Simulation summary

According to LDA, the (010) surface of potassium nitrate-IV (7.9 Å thick film) has a VBM depth below vacuum of 6.38 eV.